Within r2SCAN, Rh2NbAl (P4/mmm) is found to have a bulk modulus of 228 GPa.
Within r2SCAN+U, Gd4Mo4O11 (Pbam) is found to have a bulk modulus of 132 GPa.
Within r2SCAN, Er2Au (Pnma) is found to have a bulk modulus of 73 GPa.
Within r2SCAN+rVV10, Cs2NaSbCl6 double perovskite (Fm-3m) is found to have a bulk modulus of 24 GPa.